DFT results

Within rev-vdW-DF2, AlH(CH3)2 on Al/Ni-terminated NiAl(110) with 3.2 preadsorbed CH2CHCH2 per nm² (0.94 nm² cell) is found to have a shortest bond from adsorbate Al to surface Ni of 2.48 Å, a shortest bond from adsorbate Al to surface Al of 2.98 Å, a shortest bond from adsorbate H to surface Ni of 1.58 Å, a longest Al-C bond length within the adsorbate of 2.02 Å and a Al-H bond length within the adsorbate of 1.87 Å.